- a-InGaZnO (In:Ga:Zn = 1:1:2), Zn atom (bonded to 4 O; 2.38 Å from the defect) at interstitial H (charge -1; as a hydroxyl; nearest metals Ga at 2.3 Å, Zn at 2.4 Å, Zn at 2.5 Å, Zn at 2.5 Å and In at 3.1 Å): HSE06 on r2SCAN geometries (remark: such values missed their lab check; a learned potential made the glass; it may ionize in a larger cell; metals trap two of the electrons, and in HSE06 such forms are almost never as stable as charge +1) zinc-67 quadrupolar coupling C_Q -19.2 MHz
- Zr segregant at the N-terminated Cu(111)/WC-type TaN(0001) coincidence interface, one solute atom per 0.66 nm², matched at 4:3 surface cells, rotated by 30°, TaN strained by -0.6% and -0.6%: DFT-r2SCAN (remark: this method missed its lab check; an idealized interface, with no sites tried inside the TaN; the two sides sheared, so it depends on the coverage; the fracture surfaces are metastable) Rice-Wang change in work of separation per solute atom, solute on the TaN fracture surface (negative if embrittling) -1.51 eV, areal change in work of separation caused by the solute (negative if embrittling), solute on the TaN fracture surface -0.36 J/m2
- gas-phase reaction SiI(OMe)3 → Si(OMe)3 + I: a collision-limit estimate on r2SCAN-D4//PBE0-D3(BJ) (remark: not checked against measurements) log10 of an upper bound on the high-pressure rate constant in s⁻¹ at 200 °C -19.4, log10 of an upper bound on the high-pressure rate constant in s⁻¹ at 300 °C -13.1, log10 of an upper bound on the high-pressure rate constant in s⁻¹ at 400 °C -8.6
- SiO2/4H-SiC structure with polar interfaces, Si atom (bonded to 4 C at 1.84 to 1.89 Å; 1.8 Å from the defect's centre; 1.4 Å into the 4H-SiC from the interface at the C face (000-1) of 4H-SiC) at a C dangling bond (backed by three Si) (charge 0; spin moment 1 μB; 0.9 Å into the 4H-SiC from the interface at the C face (000-1) of 4H-SiC) in a stack: DFT-HSE06 (remark: one small model of the interface) q_Si (IAO, ground state) 1.04 e